Simulation summary

* pristine (010) facet of β-phase Ga2O3, Si atom (in H8NSi3; bonded to 3 H and N; Si-N 1.78 Å) of reacted trisilylamine (split into H8NSi3 (on Ga and O) and H (on Ga)), adsorbate coverage of 0.73 per nm²: HSE06 ΔSCF on r2SCAN+rVV10 geometries (remark: its lab check passed, but had no case like this; the surface is metastable, as it has a lower form; other products may be lower) binding energy E_b of the silicon 2p3/2 level with respect to the vacuum level of the surface without adsorbates (calibrated to one measured line) 108.01 eV
* bare α-Al2O3(1-102), ordered monolayer of C6H6O (R-OH → RO* + H*, R = phenyl, H* on a surface anion): rev-vdW-DF2 (remark: this kind of calculation missed its lab check) preferred areal density based on per-molecule energy (2.74 versus 4.11) 2.74 molecules/nm²
* gas-phase ligand exchange YCp3 + AlCl3 → YCp2Cl + AlCpCl2: PW6B95-D3(BJ)//ωB97X-D3(BJ) (remark: not checked against measurements) heat of reaction ΔH at 298 K 3.4 kJ mol⁻¹
* SiO2 on Si(001), Si dangling bond (backed by three Si, a centre of the Pb family) near the interface, 0.9 Å into the Si from interface 1, total charge 0, reaction: Si-H + H2O → Si-OH + H2: RPBE (remark: one path at one site in one model; not checked against measurements) transition-state energy E_TS referenced to the isolated neutral passivated dangling bond and H2O(g) 1.98 eV, energy of the final state with respect to the neutral passivated site alone and a free H2O molecule 0.09 eV
* epi-Si0.5Ge0.5 on (001) Si with no strain relaxation, Si vacancy (charge 0; 4.9 Å into the Si0.5Ge0.5 from the interface; nearest its centre are Si at 2.0 Å, Si at 2.0 Å and Ge at 2.1 Å) in a stack: PBEsol on HSE06 geometries (remark: atoms' shifts narrowly missed their lab check; one small model of the interface) change in Si 2p binding energy on introducing the defect (initial-state model, 2-atom average at 2.0 Å from the defect centre) 0.45 eV, change in Ge 2p binding energy on introducing the defect (initial-state model, 2-atom average at 2.1 Å from the defect centre) 0.04 eV, initial-state Si 2p binding energy shift due to the defect, for a single atom 3.5 Å from the defect centre 0.33 eV, initial-state Ge 2p binding energy shift due to the defect, for a single atom 3.5 Å from the defect centre 0.12 eV, change in Ge 2p binding energy on introducing the defect (initial-state model, 2-atom average at 3.6 Å from the defect centre) 0.11 eV, initial-state Si 2p binding energy shift due to the defect, for a single atom 3.8 Å from the defect centre -0.06 eV
* clean p(2×2)-reconstructed Si(100) surface with asymmetric (buckled) dimers after uptake of 1.7 N atoms/nm², removal of one surface atom as Si(g), surface area of 1.18 nm² per cell: rev-vdW-DF2//r2SCAN+rVV10 (remark: not checked against measurements; a rebuilt layer, which a real surface needn't reach; an upper bound) minimum removal energy over the sites sampled, any ligands coming from the surface 5.15 eV
* gas-phase protolysis Pt(MeCp)(CH3)2I + HI → Pt(MeCp)(CH3)I2 + CH4: PBE0-D3(BJ)//ωB97X-D3(BJ) (remark: the same calculation in ωB97M-V missed its lab check on activation energies) enthalpy change at 298 K from the separated reactants to the singlet activated complex of step 1 of 2 80.4 kJ mol⁻¹
* AlN(0001) with 0.75 ML OH and 0.25 ML H2O together capping every top Al atom, O atom (bonded to Mo; accepting 2 H bonds from O; one of 2 alike) of intact adsorbed MoO2Cl2, adsorbate coverage of 1.00 per nm²: HSE06 ΔSCF on r2SCAN+rVV10 geometries (remark: not checked against measurements; the slab has an unscreened polarization field; the surface is metastable, as it has a lower form; less sure, as electrons probably drifted into a level that the hole pulls down) ΔBE(O 1s) vs. O bonded to Mo in MoO2Cl2(g) -2.04 eV
* a Si dangling bond (backed by two Si and one O) near the interface of HfO2 on Si(001), 0.6 Å into the Si from interface 2, the lower (001) face of Si against HfO2, total charge 0, reaction: among the atoms of Si-F + H2O, a step that breaks Si-F, Hf-O, O-Hf, Hf-O and O-H and forms Si-O, O-Hf, O-H, Hf-F and Hf-O: RPBE (remark: one path at one site in one model; a more direct path may be much lower; an end point may not be fully relaxed; the products have a lower arrangement; not checked against measurements) reverse energy barrier 0.37 eV
* V2AlC in P63/mmc, MAX-phase structure, in shear on (0001) along [1-100], other stresses relaxed: r2SCAN ρv² of the slowest elastic wave under 12.2% shear strain 2.1 GPa
* ordered Ga0.25Al0.75P in P-43m, No. 215, Nb on the Al site, alloy with an ordered atomic arrangement: HSE06 (remark: less sure for a partly filled d or f shell) (0/+1) CTL above the VBM 0.94 eV, (0/+1) CTL below the CBM 1.37 eV
* a-HfO2 (6.7 F/nm²), surface Hf atom (bonded to 4 O and 2 F, and to F of the adsorbate; 3.4 Å below the adsorbate-free surface's top heavy atom) beside intact adsorbed WF6, adsorbate coverage of 0.84 per nm²: PBEsol ΔSCF on r2SCAN+rVV10 geometries (remark: its lab check passed, but had no case like this; one small patch, and a learned potential made the glass; the surface is metastable, as it has a lower form; its calibration, in a metal, may not carry over; a bond of the surface opens; less sure for a transition metal in a compound) binding energy E_b of the hafnium 4f7/2 level with respect to the vacuum level of the surface without adsorbates (calibrated to one measured line) 22.39 eV
* one adsorbed Al atom on an Rh(111) substrate: r2SCAN+rVV10 (remark: this method missed its lab check on barriers; the slab's magnetism may be an artefact) lowest hopping diffusion barrier 0.212 eV
* a shorted capacitor of polar (Pca21) Hf0.5Zr0.5O2 (001) between O-ended IrO2(100) electrodes, 8 cation planes thick, ordered alloy, rutile IrO2 strained to fit the film, abrupt single-domain model, polarization counted from cubic fluorite, with 1/2 O added and 1/2 H added for each outermost cation at its top interface, polarized away from the top interface, at the interface that the polarization points toward: r2SCAN+rVV10 (remark: not checked against measurements; the film reconstructed here) interface distance d from the film's terminal cations to the electrode's first atomic layer 1.56 Å, rumpling of the electrode's first atomic plane 0.51 Å, Bader charge per unit area of the electrode half nearer the interface -2.08 e/nm², average net Bader charge of the outermost O in the film -1.14 e, maximum protrusion of film oxygen beyond the film's outermost cations 1.26 Å
* Sr/Ta co-doped tetragonal Hf0.5Zr0.5O2 (P42/nmc) with 3.12% Sr and 6.25% Ta on the cation sites, fully relaxed, single Zr15Hf14Ta2SrO64 SQS: r2SCAN+rVV10 (remark: this method missed its lab check; the tetragonal cell is distorted, and is tetragonal only on average) E − E_Pca2_1 34.0 meV per formula unit
* OsSi in Pm-3m, free-standing 0.44 nm thick (100) film, 3 atomic layers, both faces Si-terminated: RPBE on rescaled r2SCAN geometries (remark: this method missed its lab check on elements' work functions) work function 5.08 eV
* aqueous conversion of [Ce(C4H5NO4)(H2O)6]⁺ (tricapped trigonal prismatic, doublet, ligand bound by 1 amine N and 2 carboxyl O) to [Ce(C4H6NO4)(OH)(H2O)5]⁺ (capped octahedral, doublet, ligand bound by 1 carboxyl O, protonated at amine N), balanced by liquid water; ligand, in any protonation state: iminodiacetate: PBE0-D3(BJ)/SMD//B3LYP-D4 with no outer waters (remark: not checked against measurements; a structure keeps a stray imaginary mode) standard Gibbs free energy change at 25 °C 27.7 kJ mol⁻¹
* Ni2Si in Pnma, No. 62, Zn interstitial: RPBE on r2SCAN geometries (remark: not checked against measurements; it pushes an atom of Si off its site) solution energy of Zn relative to bulk Zn 3.48 eV
* gas-phase abstraction Sc(MeCp)3 + CH3 → Sc(cyclo[C(CH2)CHCHCHCH])(MeCp)2 + CH4: PW6B95-D3(BJ)//ωB97X-D3(BJ) (remark: the same calculation in ωB97M-V missed its lab check on transition metals' reaction enthalpies) heat of reaction ΔH at 298 K -93.1 kJ mol⁻¹
* CuInP2S6-type monolayer of AgAlP2S6, P up, relaxed from a polar starting geometry: HSE06 on r2SCAN+rVV10 geometries (remark: not checked against measurements; it has no polar well) calculated electronic band gap 3.17 eV
* cubic BN, C–vacancy defect pair (C_{B}–V_{B}), charge -1, spin 1/2, about Cs symmetry, nucleus: N with 3 B at 1.47 to 1.48 Å, 2.75 Å from the atom with the most spin, mean of 2 alike: DD-PBE0 on HSE06 geometries isotropic ¹⁴N hfcc 10.7 MHz, ¹⁴N anisotropic hyperfine constant b (A∥ = a + 2b) 4.67 MHz, quadrupolar coupling constant C_Q for nitrogen-14 -2.72 MHz, site spin magnetisation (Voronoi-cell integration) 0.082 electrons
* Ru(0001) with no preadsorbed species, band of the umbrella of CH3 bonded to Ru and Si (2 modes per cell) at the reacting site after the step SiHMe3 → SiMe3* + H*, in-plane cell area of 1.0 nm²: rev-vdW-DF2 (remark: such values missed their lab check in r2SCAN+rVV10; the product may have lower forms) mean harmonic wavenumber weighted by IR intensity 1271 cm^-1
* reaction Ni(tmeda)Cl2* → NiCl2* + tmeda* on Al/Ni-terminated NiAl(110) precovered with 21.9 Ni per nm², 1.64 nm² cell, tmeda: tetramethylethylenediamine: RPBE//rev-vdW-DF2 (remark: may include the slab's own magnetism; the program warned about an electronic state; an adsorbed state may be short-lived; the path may rise further; only an estimate, as no saddle converged; may be bound too weakly, as this method favours another spin; the top lies below the separated reactants or products) energy barrier for the surface reaction from the adsorbed initial state -0.04 eV
* NbSi2 in P6_222, No. 180, Pd diffusion via vacancies, Nb-site substitutional–vacancy pair, vacancy also on the Nb site: PBEsol on r2SCAN geometries (remark: the same calculation in r2SCAN missed its lab check; an upper bound) activation energy of diffusion at a fixed vacancy concentration 4.60 eV
* amorphous In-Ga-O with In:Ga = 1:1, O atom (bonded to 1 In and 2 Ga; 3.98 Å from the defect) at an O vacancy holding two H (charge +2; as one H on metal and a hydroxyl; the missing O was bonded to 3 In and 1 Ga; nearest metals In at 2.0 Å, In at 2.2 Å, Ga at 2.4 Å, In at 2.8 Å and In at 3.8 Å): r2SCAN (remark: not checked against measurements; a learned potential made the glass; without the cell's charged background, about 0.2 eV higher per unit of positive charge; with the core hole its sign may differ) O 1s binding energy shift without final-state effects, relative to the O average in the defect-free film 0.52 eV, change in the atom's initial-state O 1s binding energy on introducing the defect 0.22 eV
* (101) surface of α-cristobalite SiO2 with 4.9 Q³ silanols/nm², band of the antisymmetric deformation of CH3 bonded to C (2 modes per cell) at the reacting site before the step O-Ru(EtCp)* + N2H4 → O-Ru(NHNH2)* + EtCpH (earlier: Ru(EtCp)(dmpd) binds at O-H and loses dmpd as Hdmpd; dmpd = 2,4-dimethylpentadienyl), in-plane cell area of 1.6 nm²: rev-vdW-DF2 (remark: not checked against measurements) infrared intensity I_⊥ (per cell, field perpendicular to the surface plane) 5.3 km/mol
* reaction Si2H6* → SiH3SiH2* + H* on Si-terminated MnP-type RhSi(011) (axes b < a < c) precovered with 4.4 CH2CHCH2 per nm², in-plane cell area 1.58 nm²: harmonic transition-state theory on optB88-vdW//rev-vdW-DF2 (remark: the same calculation in rev-vdW-DF2 missed its lab check on clean surfaces' barriers; an adsorbed state may be short-lived; the barrier may be too high, as the path starts above the reactants' lowest state; the layer rearranges into a higher form than its reference, and a lower one may exist; the saddle is mainly another motion than the bond's breaking) decadic logarithm of the forward rate coefficient in s⁻¹ at 200 °C -1.0, decadic logarithm of the forward rate coefficient in s⁻¹ at 300 °C 1.0, decadic logarithm of the forward rate coefficient in s⁻¹ at 400 °C 2.3
* monoclinic O2Zr, Cl–Ta defect pair (Cl_{O}–Ta_{Zr}), charge 0, spin 1, on the O site with 3 Zr at a mean 2.09 Å, about C1 symmetry, nucleus: Zr with 7 O at 2.05 to 2.28 Å, 3.19 Å from the atom with the most spin: r2SCAN on HSE06 geometries (remark: hardly checked against measurements for such a metal; the isotropic part lacks core polarization; in a test radical the isotropic part was over 25% off the all-electron value) b(⁹¹Zr) (axial hf coupling, A∥ = a + 2b) -1.09 MHz
* the gas-phase protolysis SiCl(CH3)3 + HBr → SiBr(CH3)3 + HCl: transition-state theory with Eckart tunneling on ωB97M-V//ωB97X-D3(BJ) (remark: this method missed its lab check on rates) log10 of the high-pressure-limit rate constant (cm³ molecule⁻¹ s⁻¹) at 100 °C -33.9, log10 of the high-pressure-limit rate constant (cm³ molecule⁻¹ s⁻¹) at 200 °C -29.5, log10 of the high-pressure-limit rate constant (cm³ molecule⁻¹ s⁻¹) at 300 °C -26.6, log10 of the high-pressure-limit rate constant (cm³ molecule⁻¹ s⁻¹) at 400 °C -24.5
* initially adsorbate-free Cu(111) slab with S added at an areal density of 18.2 nm⁻², recoil ejection of S from the surface, 5.235 eV primary knock-on atom S in the topmost position, 3 S–Cu bonds to the slab, directed along the normal toward vacuum, 0.66 nm² cell, 0 K, one simulation: r2SCAN molecular dynamics kinetic energy of the sulfur atom's motion normal to the surface at 9.6 fs into the trajectory 4.22 eV, kinetic energy of the sulfur atom's motion normal to the surface at 21.47 fs into the trajectory 2.51 eV, kinetic energy of the sulfur atom's motion normal to the surface at 37.21 fs into the trajectory 1.38 eV, kinetic energy of the sulfur atom's motion normal to the surface at 54.62 fs into the trajectory 0.78 eV, kinetic energy of the sulfur atom's motion normal to the surface at 84.21 fs into the trajectory 0.37 eV, kinetic energy of the sulfur atom's motion normal to the surface at 122.43 fs into the trajectory 0.19 eV
* Co deposition on the (0001) face of Co via thermal ALD half-cycles of Co(acac)2 and B2H6, doses: 10 Pa for 2 s then 100 Pa for 10 s, with 5 s purges, acac: acetylacetonate: a mean-field microkinetic model on rev-vdW-DF2 (worse than guessing on published processes) (remark: this model missed its lab check; may miss an oxide, with no Hubbard U; the model has no sink for the precursor's carbon, so any that stays limits growth; saturation is unsure, as dense layers rebuild the surface; no growth of Co, with solid B favoured; that may be false, as this functional puts deposition too far uphill) net growth per cycle of cobalt at a deposition temperature of 200 °C 0.00 atoms/nm², net growth per cycle of cobalt at a deposition temperature of 300 °C 0.00 atoms/nm², net growth per cycle of cobalt at a deposition temperature of 400 °C 0.00 atoms/nm²
* MoC in P-6m2, Sn migration by the vacancy mechanism, on Mo's site, paired with a vacancy of Mo: RPBE on r2SCAN geometries (remark: not checked against measurements; the host rearranges differently round the pair and the lone vacancy) impurity–vacancy binding energy (positive if attractive) 1.05 eV